4H-silicon carbide (P6_3mc), chlorine-carbon pair (Cl_C–C_Si), at the h site of C and the k site of Si, spin moment 1 μB in charge state 0 and 0 μB in charge state -1; r2SCAN meta-GGA (remark: the same atoms are lower as another defect; depends on the cell's size; this method missed its lab check); E(0/-) - E_VBM 2.50 eV; E_CBM - E(0/-) 0.10 eV
ordered Ga0.25Al0.75P (P-43m), platinum substituting for aluminum, chemically ordered alloy; DD-RSH-CAM (remark: spin-orbit coupling matters here, and is left out; less sure for a partly filled d or f shell); E(+/0) - E_VBM 0.72 eV; E_CBM - E(+/0) 1.74 eV; E(0/-) - E_VBM 1.30 eV; E_CBM - E(0/-) 1.16 eV; E(-/2-) - E_VBM 2.09 eV; E_CBM - E(-/2-) 0.37 eV
zinc-blende ZnS (F-43m), zinc monovacancy, μ_tot(q = 0) = 0 μB, μ_tot(q = -1) = 1 μB; HSE06 hybrid DFT (remark: one charge is never the lowest (negative U)); E(0/-) - E_VBM 1.01 eV; E_CBM - E(0/-) 2.37 eV
alpha-quartz SiO2 (P3221), Zr on Si's site next to a vacancy of Si, net spin 1 μB at charge -1 and 0 μB at charge -2; HISS (remark: the same atoms are lower as another defect; it has rearranged away from the named sites; this method missed its lab check); E(-/2-) - E_VBM 5.00 eV; E_CBM - E(-/2-) 3.97 eV
diamond cubic silicon, fluorine-zinc pair (F_i–Zn_Si), μ_tot(q = +1) = 2 μB, μ_tot(q = 0) = 1 μB; r2SCAN meta-GGA (remark: the spin is unsure; one charge would lose its carrier to a band; this method missed its lab check); E(+/0) - E_VBM -0.10 eV; E_CBM - E(+/0) 0.88 eV
ordered Mg0.75Cd0.25Te (P-43m), hydrogen substituting for tellurium, chemically ordered alloy; HSE06 hybrid DFT (remark: spin-orbit coupling matters here, and is left out; the host's gap may be too narrow; this method missed its lab check); E(+/-) - E_VBM 1.94 eV; E_CBM - E(+/-) 0.82 eV
ordered Ga0.5Al0.5Sb (P-4m2), tantalum substituting for aluminum, chemically ordered alloy; HSE06 hybrid DFT (remark: spin-orbit coupling matters here, and is left out; less sure for a partly filled d or f shell); E(+/0) - E_VBM 0.22 eV; E_CBM - E(+/0) 0.87 eV
Al7BN8 (Cm), rhenium substituting for boron, chemically ordered alloy; HSE06 hybrid DFT (remark: spin-orbit coupling matters here, and is left out; less sure for a partly filled d or f shell; the host's gap may be too narrow); E(3+/2+) - E_VBM 0.42 eV; E_CBM - E(3+/2+) 4.63 eV; E(2+/+) - E_VBM 2.02 eV; E_CBM - E(2+/+) 3.02 eV; E(+/0) - E_VBM 2.87 eV; E_CBM - E(+/0) 2.18 eV
ordered Hf0.5Zr0.5O2 (Cmmm), lithium substituting for hafnium; HSE06 hybrid DFT (remark: the host's gap may be too narrow); E(+/0) - E_VBM 0.64 eV; E_CBM - E(+/0) 4.71 eV
Si2N2O (Cmc21), F on O's site, net spin 0 μB at charge +1 and 1 μB at charge 0; HSE06 hybrid DFT (remark: one charge is never the lowest (negative U)); E(+/0) - E_VBM 4.50 eV; E_CBM - E(+/0) 2.10 eV
zinc-blende aluminum arsenide, vanadium substituting for aluminum, μ_tot(q = 0) = 2 μB, μ_tot(q = -1) = 3 μB; HSE06 hybrid DFT; E(0/-) - E_VBM 1.65 eV; E_CBM - E(0/-) 0.43 eV
Si2CN4 (silicon carbodiimide nitride) (Aea2), zinc substituting for silicon; r2SCAN with HSE06 band edges + a polaron self-interaction correction (remark: the host's gap may be too narrow); E(-/2-) - E_VBM 2.41 eV; E_CBM - E(-/2-) 3.36 eV
ordered Ga0.75Al0.25P (P-43m), sodium substituting for aluminum, chemically ordered alloy; HSE06 hybrid DFT; E(0/-) - E_VBM 0.49 eV; E_CBM - E(0/-) 1.80 eV; E(-/2-) - E_VBM 0.82 eV; E_CBM - E(-/2-) 1.46 eV
hexagonal gallium nitride, fluorine-iron pair (F_i–Fe_Ga), N↑ − N↓ equivalent to 3 μB at q = +1 and 4 μB at q = 0, higher-lying local minimum at q = 0; HSE06 hybrid DFT (remark: the same atoms are lower as another defect; may be a broken-symmetry spin state; the pair isn't bound at some charges); E(+/0) - E_VBM 0.33 eV; E_CBM - E(+/0) 2.89 eV
ZrSiO4 (I41/amd), Ir on Si's site; r2SCAN with HSE06 band edges (remark: spin-orbit coupling matters here, and is left out; less sure for a partly filled d or f shell; the host's gap may be too narrow); E(3+/2+) - E_VBM 0.59 eV; E_CBM - E(3+/2+) 5.86 eV; E(2+/+) - E_VBM 1.38 eV; E_CBM - E(2+/+) 5.07 eV; E(+/0) - E_VBM 2.33 eV; E_CBM - E(+/0) 4.12 eV
wurtzite aluminum nitride, tantalum substituting for aluminum, μ_tot(q = +1) = 1 μB, μ_tot(q = 0) = 2 μB; HSE06 hybrid DFT; E(+/0) - E_VBM 4.03 eV; E_CBM - E(+/0) 1.56 eV